GGA-PBEsol run on RbCdGaBr6 (space group P312) finished: elastic stiffness constant C33 = 14.37 GPa, elastic stiffness constant C44 = 5.61 GPa, Hill-averaged Poisson ratio = 0.333, polycrystalline P-wave velocity = 2.365 km/s, shear sound speed (polycrystalline) = 1.183 km/s, θD^el = 121.4 K
DFT-LDA run on Al₄AsSb₃ (space group P3m1) finished: elastic stiffness constant C33 = 124.5 GPa, elastic stiffness constant C44 = 24.94 GPa, Hill-averaged Poisson ratio = 0.278, Vickers hardness predicted by an empirical model = 4.715 GPa, polycrystalline P-wave velocity = 4.895 km/s, shear sound speed (polycrystalline) = 2.715 km/s
GGA-PBEsol run on MgCd₄SeS₄ (space group I4̄) finished: elastic stiffness constant C33 = 70.99 GPa, elastic stiffness constant C44 = 25.33 GPa, highest Γ-point phonon frequency of the simulation cell = 333.7 cm^-1, mixing enthalpy with respect to I4̄ MgCd₄S₅ and I4̄ MgCd₄Se₅ = -2.332 meV per atom, Hill-averaged Poisson ratio = 0.366, polycrystalline P-wave velocity = 4.225 km/s
GGA-PBEsol run on MgTi₂Rh₃ (space group P4/mmm) finished: elastic stiffness constant C33 = 234.4 GPa, elastic stiffness constant C44 = 73.94 GPa, polarization-averaged intraband plasma energy = 3.415 eV, free-carrier plasma energy in the ab plane = 3.932 eV, c-axis Drude plasma frequency = 2.014 eV, orientation-averaged ρλ product = 15.05 10⁻¹⁶ Ω m²